- bare Co(0001), ordered monolayer of the sulfonic acid C18H38O3S (R-SO3H → RSO3* + ½ H2, R = octadecyl), 4.76 molecules per nm², 1 per cell: rev-vdW-DF2 (remark: not checked against measurements) reaction energy per molecule (from the uncoated surface and the gas, negative if favourable) -2.71 eV, reaction energy per area (from the uncoated surface and the gas, negative if favourable) -12.9 eV/nm², work function of the uncoated surface 5.22 eV
- pristine (111) facet of Au, ordered monolayer of the thiol C2H6S (R-SH → RS* + ½ H2, R = ethyl), 5.49 molecules/nm², 2 per cell: r²SCAN+rVV10 on rev-vdW-DF2 geometries (remark: not checked against measurements; without the metal adatoms that real thiolates bind; without the herringbone reconstruction) reaction energy per molecule (from the uncoated surface and the gas, negative if favourable) -0.60 eV
- pristine (111) facet of Cu, ordered monolayer of the phosphonic acid C8H19O3P (R-PO(OH)2 → RPO3H* + ½ H2, R = octyl), 3.64 molecules/nm², 1 per cell: BEEF-vdW on rev-vdW-DF2 geometries (remark: not checked against measurements) reaction energy per molecule (from the uncoated surface and the gas, negative if favourable) -1.26 eV, work function of the uncoated surface 4.99 eV
- pristine (110) facet of Mo, ordered monolayer of the carboxylic acid C3H6O2 (R-COOH → RCOO* + ½ H2, R = ethyl), 4.09 molecules/nm², 2 per cell: rev-vdW-DF2 (remark: not checked against measurements; a carboxylate has bent over, and binds through its carbon too) reaction energy per molecule (from the uncoated surface and the gas, negative if favourable) -2.39 eV, reaction energy per area (from the uncoated surface and the gas, negative if favourable) -9.8 eV/nm²
- pristine (111) facet of Pt, ordered monolayer of the thiol C11H24S (R-SH → RS* + ½ H2, R = undecyl), 3.75 molecules/nm², 1 per cell: rev-vdW-DF2 (remark: not checked against measurements) reaction energy per molecule (from the uncoated surface and the gas, negative if favourable) -2.48 eV, reaction energy per area (from the uncoated surface and the gas, negative if favourable) -9.3 eV/nm², work function of the uncoated surface 5.97 eV
- adsorbate-free monoclinic ZrO2(-111) surface, ordered monolayer of the phosphonic acid C12H27O3P (R-PO(OH)2 → RPO3H* + H*, R = dodecyl, H* on a surface anion), 4.51 molecules/nm², 2 per cell: BEEF-vdW on rev-vdW-DF2 geometries (remark: not checked against measurements; a proton has passed between the heads, so the equation gives their average form) reaction energy per molecule (from the uncoated surface and the gas, negative if favourable) -2.51 eV
- hydroxylated (0001) surface of α-Al2O3 with a bridging OH coverage of 15.3 per nm², ordered monolayer of the silanetriol C12H12O3Si (O-H* + R-Si(OH)3 → O-Si(OH)2R* + H2O, R = biphenyl-4-yl), 3.41 molecules/nm², 2 per cell: BEEF-vdW on rev-vdW-DF2 geometries (remark: not checked against measurements; the silanes aren't cross-linked) reaction energy per molecule (from the uncoated surface and the gas, negative if favourable) -0.18 eV
- (111) face of Si with one Si–H bond per top-layer atom, ordered monolayer of the alkene C8H8 (Si-H* + R-CH=CH2 → Si-CH2CH2R*, R = phenyl), 5.21 molecules/nm², 2 per cell: rev-vdW-DF2 (remark: not checked against measurements) reaction energy per molecule (from the uncoated surface and the gas, negative if favourable) -1.40 eV, reaction energy per area (from the uncoated surface and the gas, negative if favourable) -7.3 eV/nm²
- bare monoclinic WO3(001), ordered monolayer of the carboxylic acid C9H18O2 (R-COOH → RCOO* + H*, R = octyl, H* on a surface anion), 1.84 molecules per nm², 1 per cell: BEEF-vdW on rev-vdW-DF2 geometries (remark: not checked against measurements; protons moved, so the layer isn't quite the equation's product) reaction energy per molecule (from the uncoated surface and the gas, negative if favourable) -1.37 eV
- pristine (110) facet of W, ordered monolayer of the phosphonic acid C12H27O3P (R-PO(OH)2 → RPO3H* + ½ H2, R = dodecyl), 4.04 molecules/nm², 2 per cell: optB88-vdW on rev-vdW-DF2 geometries (remark: not checked against measurements) reaction energy per molecule (from the uncoated surface and the gas, negative if favourable) -4.12 eV
- adsorbate-free monoclinic HfO2(-111) surface, ordered monolayer of the phosphonic acid C10H6F17O3P (R-PO(OH)2 → RPO3H* + H*, R = 1H,1H,2H,2H-perfluorodecyl, H* on a surface anion), 2.29 molecules/nm², 1 per cell: BEEF-vdW on rev-vdW-DF2 geometries (remark: not checked against measurements; protons moved, so the layer isn't quite the equation's product) reaction energy per molecule (from the uncoated surface and the gas, negative if favourable) -3.81 eV
- bare (10-10) surface of AlN, ordered monolayer of the thiol C18H38S (R-SH → RS* + H*, R = octadecyl, H* on a surface anion), 4.32 molecules/nm², 2 per cell: BEEF-vdW on rev-vdW-DF2 geometries (remark: not checked against measurements) reaction energy per molecule (from the uncoated surface and the gas, negative if favourable) -3.89 eV
- bare Cu2O(111), ordered monolayer of the phosphonic acid C6H6F9O3P (R-PO(OH)2 → RPO3H* + H*, R = 1H,1H,2H,2H-perfluorohexyl, H* on a surface anion), 1.61 molecules per nm², 1 per cell: r²SCAN+rVV10 on rev-vdW-DF2 geometries (remark: not checked against measurements; a non-stoichiometric surface may be more stable; protons moved, so the layer isn't quite the equation's product; includes a rearrangement of the surface) reaction energy per molecule (from the uncoated surface and the gas, negative if favourable) -2.91 eV
- bare (101)-oriented anatase TiO2 substrate, ordered monolayer of the carboxylic acid C11H5F17O2 (R-COOH → RCOO* + H*, R = 1H,1H,2H,2H-perfluorodecyl, H* on a surface anion), 2.07 molecules/nm², 2 per cell: r²SCAN+rVV10 on rev-vdW-DF2 geometries (remark: not checked against measurements) reaction energy per molecule (from the uncoated surface and the gas, negative if favourable) -2.33 eV
- pristine (0001) facet of Ru, ordered monolayer of the thiol C8H18S (R-SH → RS* + ½ H2, R = octyl), 3.97 molecules/nm², 1 per cell: BEEF-vdW on rev-vdW-DF2 geometries (remark: not checked against measurements) reaction energy per molecule (from the uncoated surface and the gas, negative if favourable) -2.23 eV, work function of the uncoated surface 5.23 eV
- bare (100) surface of TiN, ordered monolayer of the phosphonic acid C12H27O3P (R-PO(OH)2 → RPO3H* + ½ H2, R = dodecyl), 3.74 molecules/nm², 1 per cell: optB88-vdW on rev-vdW-DF2 geometries (remark: not checked against measurements) reaction energy per molecule (from the uncoated surface and the gas, negative if favourable) -4.53 eV
- pristine (110) facet of Ta, ordered monolayer of the phosphonic acid C4H11O3P (R-PO(OH)2 → RPO3H* + ½ H2, R = butyl), 3.72 molecules/nm², 2 per cell: r²SCAN+rVV10 on rev-vdW-DF2 geometries (remark: not checked against measurements) reaction energy per molecule (from the uncoated surface and the gas, negative if favourable) -3.50 eV, work function of the uncoated surface 5.00 eV
- α-cristobalite SiO2(101) slab with a single-silanol surface coverage of 4.9 per nm², ordered monolayer of the silanetriol C7H10O3Si (O-H* + R-Si(OH)3 → O-Si(OH)2R* + H2O, R = benzyl), 2.45 molecules/nm², 1 per cell: BEEF-vdW on rev-vdW-DF2 geometries (remark: not checked against measurements; the silanes aren't cross-linked) reaction energy per molecule (from the uncoated surface and the gas, negative if favourable) -0.96 eV
- bare GaN(10-10), ordered monolayer of the thiol C18H38S (R-SH → RS* + H*, R = octadecyl, H* on a surface anion), 2.43 molecules per nm², 2 per cell: r²SCAN+rVV10 on rev-vdW-DF2 geometries (remark: not checked against measurements) reaction energy per molecule (from the uncoated surface and the gas, negative if favourable) -4.32 eV